NbW (No. 65) by BLYP (remark: doubtful: it includes the strain energy of another functional's geometry) => configurational energy (Fd-3m ordering taken as zero) 13.56 meV atom⁻¹